DFT-LDA gives tantalum monophosphide [#187] an atomic volume of 15.2 Å^3/atom. r²SCAN gives a two-dimensional structure of gallium(II) telluride (remark: without LO-TO splitting) a highest Γ-point phonon frequency of 290 cm^-1. WC predicts that RuNiAl2 [P4/mmm] has a DOS within ~0.2 eV of E$_F$ of 0.352 states/eV per atom and a ⟨v$_F$⟩ of 5.282 10⁵ m/s. GGA-PBE predicts that Pt$_3$W [#139] (-2.25% (001) biaxial strain, out-of-plane dimension fixed) (remark: without LO-TO splitting) has a highest Γ-point phonon frequency of 201 cm^-1. r²SCAN gives half-Heusler NiSbSc a B$_0$ of 113 GPa. r²SCAN predicts that LuNiFeO4 [R3m] (+3.6% biaxial strain in the (0001) plane) has a total magnetic moment per atom of 1.00 μ_B/atom. Experimentally, In0.5Al0.5N (alloy, wurtzite, P63mc) has an optical gap of 2.56 eV (film, sputtered on sapphire, degenerate n-type 10^20-10^21 cm-3, Burstein-Moss shifted). PBE0 predicts that ordered In$_{0.5}$Al$_{0.5}$N [#156] (under uniaxial strain of +1% in the [0001] direction) has a computed direct gap E$_g$,dir of 2.679 eV. GGA-PBE predicts that ordered W$_{0.25}$Mo$_{0.75}$ [#2] has an atomic volume of 15.8 Å^3/atom. GGA-PBEsol predicts that ZnCl2 [Pnnm] (remark: without LO-TO splitting) has a highest Γ-point phonon frequency of 300 cm^-1. SevenNet-l3i5 (machine-learned potential) gives VAu4 [I4/m] (+2.4% biaxial strain in the (110) plane, other dimensions held) a strain energy of 14.90 meV per atom and a mean in-plane normal stress in the tension-positive convention of 5.332 GPa. GGA-PBEsol gives ordered In$_{0.5}$Al$_{0.5}$P$_{0.5}$As$_{0.5}$ [#25] (uniaxially strained by +2% along [100], zero transverse strain) a CBM effective mass of 0.09 m_e. MACE-MPA-0 (machine-learned potential) gives Al$_2$O$_6$SnSr [#164] a lowest zone-center optical phonon frequency (negative if imaginary) of 89.49 cm^-1. Experimentally, TiC (NaCl structure, Fm-3m) has a bulk modulus of 242.2 GPa (from elastic constants). GGA-PBEsol gives TiC [P63/mmc] a B$_0$ of 208 GPa. GGA-PBEsol gives C$_5$Hf$_2$Mo$_2$Nb$_2$ [#8] a DOS within ~0.4 eV of E$_F$ of 0.350 states/eV per atom. PBE+D3(BJ) predicts that I$_4$PbZn [#156] has an atomic volume of 36.0 Å^3/atom. GGA-PBEsol gives BaBrNNa$_2$ [#123] a lowest zone-center optical phonon frequency (negative if imaginary) of 38.01 cm^-1.